First-principles data

Formula  System  Functional  Remark  Activation energy Ea referenced to the adsorbed state [eV]
TiN(100) (clean surface)  reaction Ru(acac)2(CO)2 → C12H13O6Ru* + H* (by C-H scission, with the H going to the surface's N; Ru(acac)2(CO)2 = bis(acetylacetonato)dicarbonylruthenium), surface cell area 1.78 nm²  r2SCAN+rVV10  this method missed its lab check on barriers; the adsorbed molecule has a nearly broken bond  1.42